Calculated properties

We ran PBEsol on neutral antisite titanium on the zinc sublattice (Ti_Zn) in TiPd3Zn2 intermetallic [P4/mmm, #123] (24-atom cell, μi = μi(pure element)) and found that its formation enthalpy is 0.08 eV.

We ran mBEEF on a neutral Sc interstitial in ScGaAlN3 [Cmc21] (24-atom cell, from the pure elements) (remark: doubtful: it includes the strain energy of another functional's geometry) and found that its formation enthalpy is 4.72 eV.

When neutral interstitial hydrogen (H_i) in cesium silver carbide CsAgC2 [P42/mmc, #131] (32-atom cell, μi = μi(pure element)) is calculated with HSE06, the formation enthalpy is 1.23 eV.

When neutral antisite potassium on the cesium sublattice (K_Cs) in cesium potassium iridium hydride Cs2KIrH6 [Fm-3m, #225] (40-atom cell, μi = μi(pure element)) is calculated with HSE06 (remark: doubtful: it includes the strain energy of another functional's geometry), the formation enthalpy is -0.04 eV.

We ran PBEsol on a neutral vacancy on the calcium sublattice (V_Ca) in Ca2RhPt3Sn4 intermetallic [P-4m2, #115] (30-atom cell, μi = μi(pure element)) and found that its formation enthalpy is 3.24 eV.

When a neutral vacancy on the zinc sublattice (V_Zn) (site 1 of 5) in cadmium zinc selenide Cd3Zn5Se8 [Pmm2, #25] (32-atom cell, μi = μi(pure element)) is calculated with PBEsol, the formation enthalpy is 3.33 eV.

When a neutral Pd interstitial in MnPt4PdAs [P4/mmm] (28-atom cell, from the pure elements) is calculated with r2SCAN-L (remark: doubtful: it includes the strain energy of another functional's geometry), the formation enthalpy is 1.88 eV.

When neutral antisite indium on the magnesium sublattice (In_Mg) (site 1 of 2) in BaMg4In8 intermetallic [C2/m, #12] (26-atom cell, μi = μi(pure element)) is calculated with PET-OMAD-S (machine-learned potential) (remark: doubtful), the formation enthalpy is 0.38 eV.

We ran AM05 on neutral antisite tellurium on the zinc sublattice (Te_Zn) (site 6 of 6) in magnesium zinc telluride MgZn6Te7 [R3m, #160] (42-atom cell, μi = μi(pure element)) (remark: doubtful: it includes the strain energy of another functional's geometry) and found that its formation enthalpy is 2.56 eV.

When a neutral vacancy on the scandium sublattice (V_Sc) (6-fold site) in Sc3Al3N2O6 [C2/m, #12] (28-atom cell, μi = μi(pure element)) is calculated with r²SCAN, the formation enthalpy is 10.01 eV.

We ran PBEsol on a neutral vacancy on the tin sublattice (V_Sn) in nickel tin antimonide Ni2SnSb [P-6m2, #187] (32-atom cell, μi = μi(pure element)) and found that its formation enthalpy is 2.82 eV.

When a neutral vacancy on the germanium sublattice (V_Ge) in lanthanum zinc rhodium germanide LaZnRhGe2 [I-4m2, #119] (25-atom cell, μi = μi(pure element)) is calculated with PBEsol, the formation enthalpy is 1.61 eV.

When a neutral vacancy on the selenium sublattice (V_Se) (site 7 of 8) in niobium tungsten molybdenum selenide NbW2MoSe8 [Cm, #8] (24-atom cell, μi = μi(pure element)) is calculated with MACE-MPA-0 (machine-learned potential) (remark: doubtful: it includes the strain energy of another functional's geometry), the formation enthalpy is 2.66 eV.

When a neutral vacancy on the zinc sublattice (V_Zn) (next to 2 Se and 2 Te) in HgZn3SeTe3 [Amm2, #38] (32-atom cell, μi = μi(pure element)) is calculated with PET-MAD-S 1.6 (machine-learned potential), the formation enthalpy is 1.80 eV.

We ran r²SCAN on neutral antisite tin on the sulfur sublattice (Sn_S) (next to 1 Sn and 2 Zr) in tin zirconium molybdenum sulfide SnZr2MoS8 [C2/m, #12] (24-atom cell, μi = μi(pure element)) and found that its formation enthalpy is 1.03 eV.

When a neutral Mg vacancy (next to 4 Al and 8 Mg) in Mg6InAl [P4/mmm] (32-atom cell, from the pure elements) is calculated with PBEsol (remark: doubtful), the formation enthalpy is 0.81 eV.

When a neutral vacancy on the oxygen sublattice (V_O) (next to 1 Al, 1 Ga and 2 Mg) in magnesium gallium aluminum oxide MgGaAlO4 [C2/m, #12] (42-atom cell, μi = μi(pure element)) is calculated with SevenNet-l3i5+D3(BJ) (machine-learned potential), the formation enthalpy is 5.97 eV.

When a neutral vacancy on the zinc sublattice (V_Zn) (site 2 of 3) in BaPtZn4 intermetallic [Pmma, #51] (24-atom cell, μi = μi(pure element)) is calculated with PBEsol, the formation enthalpy is 0.72 eV.

When a neutral Se vacancy (site 3 of 4) in In2GaSe2S [P3m1] (36-atom cell, from the pure elements) is calculated with rVV10, the formation enthalpy is 2.73 eV.

When a neutral vacancy on the iodine sublattice (V_I) in Mn2Cl2BrI [Cm, #8] (24-atom cell, μi = μi(pure element)) is calculated with PET-OMat-S (machine-learned potential) (remark: doubtful: it includes the strain energy of another functional's geometry), the formation enthalpy is 1.98 eV.

When a neutral vacancy on the copper sublattice (V_Cu) in MgCu2In intermetallic [P63/mmc, #194] (32-atom cell, μi = μi(pure element)) is calculated with PBEsol, the formation enthalpy is 0.62 eV.

When a neutral vacancy on the vanadium sublattice (v_V) in hafnium zirconium vanadium nitride Hf3Zr2VN6 [P4mm, #99] (48-atom cell, μi = μi(pure element)) is calculated with r2SCAN+rVV10 (remark: not the ground state; doubtful: it includes the strain energy of another functional's geometry), the formation enthalpy is 1.09 eV.

When a neutral vacancy on the germanium sublattice (V_Ge) in BaAg2GeS4 [I222, #23] (32-atom cell, μi = μi(pure element)) is calculated with r²SCAN, the formation enthalpy is 4.04 eV.

When a neutral vacancy on the nitrogen sublattice (V_N) in rock-salt zirconium nitride [Fm-3m, #225] (32-atom cell, N-rich growth conditions) is calculated with PBEsol, the formation enthalpy is 3.46 eV.

We ran HSE06 on a neutral Sn vacancy (4-fold site) in Ba2Mg4Sn3Ge [P-4m2] (30-atom cell, from the pure elements) (remark: doubtful: it includes the strain energy of another functional's geometry) and found that its formation enthalpy is 0.72 eV.

We ran TM on a neutral vacancy on the platinum sublattice (V_Pt) (site 3 of 4) in Pt4SSe6Te [Cm, #8] (24-atom cell, μi = μi(pure element)) (remark: doubtful: it includes the strain energy of another functional's geometry) and found that its formation enthalpy is 2.90 eV.

We ran PBEsol on a neutral vacancy on the copper sublattice (V_Cu) in barium copper fluoride Ba2CuF6 [Cmce, #64] (36-atom cell, μi = μi(pure element)) and found that its formation enthalpy is 2.77 eV.

When neutral antisite titanium on the vanadium sublattice (Ti_V) in TiV2Mn intermetallic [Immm, #71] (36-atom cell, μi = μi(pure element)) is calculated with PBEsol, the formation enthalpy is 0.21 eV.

When a neutral Cr vacancy in Cr2Ir [Fd-3m] (24-atom cell, Ir-rich) is calculated with r²SCAN, the formation enthalpy is 0.96 eV.

When neutral antisite aluminum on the gallium sublattice (Al_Ga) (site 2 of 7) in Ga7AlAsSb7 [R3m, #160] (48-atom cell, μi = μi(pure element)) is calculated with r2SCAN+D3(BJ) (remark: doubtful: it includes the strain energy of another functional's geometry), the formation enthalpy is -0.01 eV.

When a neutral vacancy on the mercury sublattice (V_Hg) in mercurous sulfate [P2/c, #13] (28-atom cell, μi = μi(pure element)) is calculated with rev-vdW-DF2, the formation enthalpy is 2.16 eV.

We ran r2SCAN+D4 on a neutral vacancy on the copper sublattice (V_Cu) (site 1 of 3) in AgCu5 intermetallic [P4/mmm, #123] (54-atom cell, Ag-rich growth conditions) and found that its formation enthalpy is 1.31 eV.